Calculated properties

Q: What does RPBE//r2SCAN+rVV10 give for the reaction NH3(g) + CH3* → NH2* + CH4(g) (exchange with a surface group; the molecule's H atom bonds to the surface group's C atom, and the rest of the molecule stays on the surface) at a surface Ga atom on otherwise clean GaN(10-10) with one Si atom in the nearest like top site that isn't bonded to the site (a neighbouring N bears H, 1.32 nm² cell) (remark: not checked against measurements; a barrierless path may exist; its electronic state is in doubt)?
A: The activation barrier relative to the adsorbed state is 1.07 eV, the energy of the transition state above the separated reactants is -0.19 eV and the reverse barrier height with respect to the products in their adsorbed state is 0.59 eV.

Task: estimate the HSE06 result for interstitial Cr in diamond-cubic Ge (Fd-3m) (at the measured lattice, charge +1, spin 5/2, about Td symmetry, nucleus: Ge with 4 Ge at 2.45 Å, 4.71 Å from the atom with the most spin, mean of 12 alike) (remark: the isotropic part lacks core polarization).
Answer: ⁷³Ge hyperfine principal value A1 (ordered by increasing magnitude) -1.31 MHz, ⁷³Ge principal hyperfine coupling constant of intermediate magnitude -1.35 MHz and ⁷³Ge principal hyperfine coupling constant (largest in magnitude) -1.48 MHz